PBE predicts that ErOBr (R-3m) has a ρ of 6.39 g cm⁻³ and an energy relative to competing phases of -64 meV per atom.